Calculated properties

gas-phase reaction Te(OtBu)2 + NH3 → Te(NH2)(OtBu) + tBuOH; r²SCAN-D4//PBE0-D3(BJ) (remark: not checked against measurements); reaction enthalpy at 298 K: 12.4 kJ/mol